Calculated properties

According to HSE06 hybrid DFT, AuCuSc2O4 (space group P-6m2) (at 4 GPa) has a calculated smallest direct gap of 3.094 eV.
According to HSE06 hybrid DFT, calcium pyrotantalate (space group Fd-3m) (-1.5% uniaxial strain along [111]) has a calculated smallest direct gap of 3.751 eV, a strain energy of 2.836 meV/atom and a uniaxial stress (+ tensile, − compressive) of -4.431 GPa.
According to HSE06 hybrid DFT, SrIn2Se4 (space group I422) has a calculated smallest direct gap of 2.697 eV.
According to HSEsol+SOC, InAl3P2Sb2 (space group Cm) has a calculated smallest direct gap of 1.645 eV and a reciprocal of the direction-averaged inverse hole effective mass of 0.218 m_0.
At the HSE06 hybrid DFT level, NaCdPTe4 (space group I-4) shows a calculated smallest direct gap of 1.929 eV.
At the HSE06 hybrid DFT level, MgBeCd4Se2Te4 (space group C2) (+2% uniaxial strain along [010], other dimensions held) shows a calculated smallest direct gap of 1.679 eV.
According to HSE06+D3(BJ), HfPt2SSe5 (space group P3m1) has a calculated smallest direct gap of 1.399 eV.
At the M06 level, InGa2PSb2 (space group Cm) shows a calculated smallest direct gap of 0.716 eV.